Calculated properties

Si on Zr's site next to Y on Zr's site in monoclinic ZrO2 (P21/c) (charge -1) was studied in r²SCAN (remark: such values missed their lab check, which had only other elements), where its initial-state Zr 3d BE shift vs. pristine bulk (one atom, 2.5 Å from defect center) equals -0.12 eV, its initial-state Zr 3d BE shift vs. pristine bulk (one atom, 4.6 Å from defect center) equals -0.38 eV and its initial-state Zr 3d BE shift vs. pristine bulk (one atom, 4.7 Å from defect center) equals -0.01 eV.
a shorted capacitor of polar (Pca21) ZrO2 (111) between Ru(0001) electrodes (8 cation planes thick, hcp Ru strained to fit the film, abrupt single-domain model, polarization counted from cubic fluorite, at the interface that the polarization points toward) was studied in r2SCAN+rVV10 (remark: not checked against measurements), where its film–electrode spacing, measured from the outermost cations to the first electrode plane equals 2.80 angstrom, its buckling of the interfacial electrode plane equals 0.15 angstrom, its area-normalized Bader charge of the adjacent half-electrode equals -0.71 e/nm², its average Bader charge of the film's outermost O atoms equals -1.28 e and its height of the film's outermost O atom relative to its last cation plane equals 0.79 angstrom.
An O vacancy (charge +2; 4.2 Å into the amorphous HfO2 from the interface; nearest its centre are O at 1.8 Å, Hf at 2.3 Å and Hf at 2.4 Å) in a stack of amorphous HfO2 film on a monolayer of MoS2 was studied in PBEsol on HSE06+D3(BJ) geometries (remark: atoms' shifts narrowly missed their lab check; one small model of the interface), where its defect-induced initial-state ΔEB(O 1s) for one atom at a distance of 1.8 Å from the defect center equals 1.02 eV, its defect-induced initial-state ΔEB(Hf 4f) for one atom at a distance of 2.3 Å from the defect center equals 0.48 eV, its defect-induced initial-state ΔEB(Hf 4f) for one atom at a distance of 2.4 Å from the defect center equals 0.53 eV, its defect-induced O 1s XPS binding energy shift in the initial-state approximation for the one atom of the lower-valued of 2 types located 2.4 Å from the center of the defect equals 0.51 eV, its defect-induced O 1s core-level binding energy shift (initial-state approximation, single atom at 2.4 Å from the defect centre, higher-valued of 2 groups there) equals 0.83 eV and its defect-induced initial-state ΔEB(Hf 4f) for one atom at a distance of 2.5 Å from the defect center equals 0.73 eV.
Within ωB97M-V/SMD//B3LYP-D4, the transition state in the aqueous cleavage of the Ge-H bond of GeH(SiH3)2-H (a cluster model of SiGe) by F⁻ with NH4⁺ (3 further explicit waters, etchant at 1 mol/L, its parts already together, direct path with no adduct; at this point: Ge-F forms, Ge-N forms, Ge-H breaks and H transfer) is found to have a WBI(Ge–H_leaving) of 0.26, a charge of the central Ge in Knizia's intrinsic atomic orbital scheme of 0.39 e and a charge of the departing H atom in the intrinsic atomic orbital basis of -0.22 e.
t-ZrO2:Nd (P42/nmc) with 6.25% Nd on the cation sublattice and 1.56% charge-compensating V_O on the O sublattice (clamped to the polar phase's (001) plane at 0% biaxial strain, in its own lowest orientation, one quasi-random Zr30Nd2O63 cell) was studied in r²SCAN (remark: not checked against measurements), where its mean optical dielectric constant equals 4.98.
An N atom (in C11H22HfN3; bonded to 2 C and Hf, and to Si of the surface; one of 2 alike) of reacted HfCp(NMe2)3 (split into C11H22HfN3 (on N and Si) and H (on N)) on clean β-Si3N4(0001) slab (coverage 0.67 per nm²) was studied in HSE06 ΔSCF on r2SCAN+rVV10 geometries (remark: not checked against measurements; the surface is metastable, as it has a lower form; other products may be lower), where its N 1s CLS referenced to N bonded to 2 C and Hf in free CpHf(NMe2)3, average of 3 like atoms equals 1.82 eV.
Within r²SCAN, Ga_Si at the perfect screw dislocation in cubic silicon carbide (F-43m) (Burgers vector 1/2⟨110⟩, line along ⟨110⟩, core structure: glide set, reconstructed with a double period, one defect per 12.3 Å of line) (remark: this method missed its lab check in Si) is found to have a binding energy to the dislocation (positive = attractive) at a Fermi level 0.28 eV above the VBM of 1.35 eV and a binding energy to the dislocation (positive = attractive) at a Fermi level 1.72 eV above the VBM of 0.57 eV.
SiH2Cl on Ru/Si-terminated CsCl-type RuSi(110) precovered with 14.4 Si atoms per square nanometre (0.97 nm² cell) was studied in rev-vdW-DF2 (remark: the surface itself rearranges), where its net QTAIM charge on the adsorbate equals -0.13 e, its change in work function due to adsorption equals 0.31 eV and its top harmonic vibrational frequency of the adsorbed species equals 2140 1/cm.
AlH(CH3)2F adsorbed on Al/Ru-terminated RuAl(110) was studied in rev-vdW-DF2, where its r_max(Al–C), adsorbate-internal bonds equals 2.13 angstrom, its d(Al–F) in the adsorbate equals 1.76 angstrom and its d(Al–H) in the adsorbate equals 1.92 angstrom.
Within PBEsol on rescaled r2SCAN geometries, cleavage fracture on a (10-10) plane decorated with C_Al substitutional defects in hexagonal aluminum nitride (P6_3mc) (wurtzite structure, 1.62 C per nm² or 1 per 4 primitive cells of the plane, neutral cell, cut between atomic planes 1.79 Å apart, with Al and N outermost on both sides) (remark: not checked against measurements) is found to have a change in rigid work of separation per C atom relative to the pure crystal of -1.22 eV, a peak cohesive stress in unrelaxed cleavage, approximated by the stress at r2SCAN's peak-stress opening of 44.5 GPa and a relative change in peak traction compared with the pure crystal, estimated at the r2SCAN peak opening of 5.8 %.
CpH adsorbed on Al/Cu-terminated η2-CuAl(001) (axes b < c < a) was studied in RPBE//rev-vdW-DF2 (remark: the same calculation in rev-vdW-DF2 missed its lab check on binding energies), where its adsorption Gibbs free energy ΔG_ads(T, p) at T = 200 °C and p = 10 Pa, harmonic approximation equals 0.74 eV, its adsorption Gibbs free energy ΔG_ads(T, p) at T = 300 °C and p = 10 Pa, harmonic approximation equals 1.03 eV and its adsorption Gibbs free energy ΔG_ads(T, p) at T = 400 °C and p = 10 Pa, harmonic approximation equals 1.30 eV.
Within B3LYP-D4/C-PCM with no outer waters, the Sb(O2)(OH)5²⁻ ion in water solution (octahedral, singlet, ligand bound by 1 O; ligand, in any protonation state: peroxide) is found to have a bond distance R(Sb–O) to the ligand of 2.047 angstrom, a shortest Sb–O(hydroxide) distance of 2.010 angstrom and a longest Sb–O(hydroxide) bond length of 2.044 angstrom.
the reaction Ir(Me-amd)(CO)2* → Ir(CH3NC(CH3)NCH2)(CO)2* + H* on Ir(111) precovered with 23.0 B per nm² (1.61 nm² cell, Me-amd: N,N'-dimethylacetamidinate) was studied in rev-vdW-DF2 (remark: the surface itself rearranges; the layer rearranges into a lower form than its reference; the search may have missed a lower arrangement of the layer), where its breaking C-H bond distance at the TS equals 1.78 angstrom, its imaginary frequency of the transition state (magnitude, rigid slab) equals 477 1/cm and its net adsorbate charge at the transition state from Bader analysis equals -0.60 e.
Within rev-vdW-DF2//r2SCAN+rVV10, the reaction HI(g) → I(surface) + 1/2 H2(g) on clean Rh(111) surface after uptake of 4.0 I atoms/nm² (0.75 nm² cell) (remark: r2SCAN+rVV10 missed its lab check; r2SCAN+rVV10's magnetism here may be an artefact) is found to have an average reaction energy from zero to this coverage of -2.19 eV.
rutile TiO2 with 1 Dy for Ti and 1 Ta for Ti in 16 formula units (lowest arrangement found, stress-free, space group Cm) was studied in DD-PBE0 on r2SCAN+rVV10 geometries (remark: not checked against measurements; the rutile cell can't hold a distortion that may lower it; 4f levels left out), where its computed bandgap energy equals 3.1 eV.
gaseous Rh(EtCp)(CO) (name: carbonyl(ethylcyclopentadienyl)rhodium) was studied in G0W0@ωB97X-D3(BJ)//ωB97X-D3(BJ) (remark: not checked against measurements; a ground state's spin is unsure), where its BE of occupied level 19 (levels counted from the highest, degeneracies grouped) equals 20.5 eV, its BE of occupied level 20 (levels counted from the highest, degeneracies grouped) equals 22.6 eV, its BE of occupied level 21 (levels counted from the highest, degeneracies grouped) equals 24.8 eV, its BE of occupied level 22 (levels counted from the highest, degeneracies grouped) equals 27.1 eV and its BE of occupied level 23 (levels counted from the highest, degeneracies grouped) equals 33.7 eV.
initially bare rutile SnO2(110), after replacing 1.6 O per nm² by 2 Br each (1.29 nm² cell) was studied in RPBE//r2SCAN+rVV10 (remark: sensitive to the slab's thickness), where its modification-induced vacuum level shift, measured against the potential deep inside the slab equals 0.15 eV.
cubic BN (F-43m) with Se on 6.25% of the N sites (5.3×10²¹ cm⁻³) (periodic array of neutral dopants, at the undoped r2SCAN lattice, no spin-orbit coupling) was studied in LAK on r2SCAN geometries (remark: not checked against measurements; the Fermi level is uncertain), where its Fermi level relative to the conduction band minimum equals 0.931 eV.
Within r²SCAN, the Zr_La-Al_La associate in hexagonal lanthanum(III) oxide (P-3m1) (charge -1, C1 symmetry, local vibrational mode: the 4th highest of 4 found about its light atoms, mainly a stretch of O-Al) (remark: its lab check passed, but had no case like this) is found to have a change in harmonic vibrational frequency on ¹⁸O labelling of one ¹⁶O lying 1.82 Å from the Al of the defect of -15.8 1/cm.
The Sn_Si-Hf_Si associate in quartz (silicon dioxide) (P3_221) (charge -1, spin 1/2, about C1 symmetry, nucleus: O with 1 Si at 1.59 Å and 1 Sn at 1.99 Å, 1.99 Å from the atom with the most spin) was studied in PBEsol on HSE06 geometries (remark: a lower, rearranged state exists), where its ¹⁷O Fermi contact term equals -51.3 MHz, its electron–nuclear dipolar coupling constant T for ¹⁷O (A∥ = A_iso + 2T) equals -9.77 MHz, its ¹⁷O NQCC equals -4.03 MHz and its Voronoi atomic spin population ρ equals 0.066 electrons.
Within r2SCAN on r2SCAN+rVV10 geometries, an F atom (bonded to S, and to Ni of the surface) of intact adsorbed SF4 on bare NiSi(010), in the setting Pnma, whose b is the shortest axis (coverage 0.89 per nm²) (remark: the thin slab distorts; the surface is metastable, as it has a lower form; at best metastable, as a reacted form is lower) is found to have a ground-state Bader charge of F of -0.64 e, a Bader charge on F in the core-hole state, including the charge of the hole of -0.02 e and a gain in QTAIM electron population of the adsorbate due to the core hole (exaggerates the charge transfer) of 0.49.
Within r²SCAN, the V_Ta-In_Ta associate in rock salt tantalum monocarbide (in the lowest form on its migration path) (remark: a rival form or path lies close; not checked against measurements) is found to have a trace of the relaxation volume tensor of 1.8 Å3.
Within r2SCAN ΔSCF on HSE06 geometries, an O atom (bonded to 2 Si at 1.64 Å with an angle of 123°; 2.7 Å from the defect's centre; 3.6 Å into the amorphous SiO2 from the interface) at a Si dangling bond (backed by three O) with added OH (charge 0; 4.5 Å into the amorphous SiO2 from the interface) in a stack of SiO2/Si0.75Ge0.25(110) system with the in-plane lattice parameter fixed to that of Si (remark: atoms' shifts narrowly missed their lab check; one small model of the interface) is found to have a ΔEB(O 1s) relative to the same atom in the defect-free system of 0.36 eV.
the reaction [Co(SO4)(H2O)5]⁺(aq) ⇌ [Co(SO4)(OH)(H2O)4](aq) + H⁺(aq) (ligand, in any protonation state: sulfate) was studied in LC-ωPBE-D3(BJ)/SMD//B3LYP-D4 with no outer waters and a literature proton hydration energy (remark: the same calculation in ωB97M-V/SMD missed its lab check; the method's mean absolute error on like measurements is 4.1 log units), where its acid dissociation constant (pKa) at 25 °C equals -0.2.